Calculated properties

1. perovskite SrHfO3 with 1 La and 1 K for Sr per 8 formula units, lowest-energy configuration found, zero stress, space group Pm, pseudocubic axes with a ≤ b ≤ c: DFT-LDA (remark: not checked against measurements; includes local shifts around the defects) mean polar displacement of Hf along a 0.000 Å, mean polar displacement of Hf along b 0.008 Å, mean polar displacement of Hf along c 0.016 Å, ionic polarization from formal charges 4.3 μC/cm²